Calculated properties

Crystal & Symmetry & Case & Method & Result \\
\hline
monoclinic Th₃RuTe₂ & C2/m, #12 & (131) surface & r2SCAN+rVV10 & work function 3.39 eV \\
tetragonal Fe₆RhAl & P4/mmm, #123 & - & r2SCAN & elongation of the equilibrium shape 1; flatness of the equilibrium shape 1.039; mean surface energy of the equilibrium shape 2.35 J/m²; formation energy of a 5 nm particle 0.091 eV per atom; sphericity of the equilibrium shape 0.97 \\